DFT results

| Compound | Symmetry | Theory | Volume per atom [Å³ per atom] |
|---|---|---|---|
| Li12Ag6In | R-3, No. 148 | r2SCAN meta-GGA | 17 |